According to HSE06 hybrid DFT, TiNb4C4 (I4/m) has a density of states within about 0.4 eV of the Fermi energy of 0.324 states/eV per atom.
At the HSE06 hybrid DFT level, the (100) face of ScNi2P2 (#139) (t_film = 5.6 Å) (remark: doubtful: it includes the strain energy of another functional's geometry) shows a surface energy γ of 1.71 J/m^2.
At the DFT (PBEsol) level, a neutral nitrogen vacancy (VN) in Hf4ZnN2S (#187) (supercell size: 32 atoms, reference: pure elements) shows an E_form of 4.22 eV.
At the MACE-MPA-0 (machine-learned potential) level, the (001) face of Y2NiN2 (#139) (t_film = 11.9 Å) shows a surface energy γ of 1.21 J/m^2.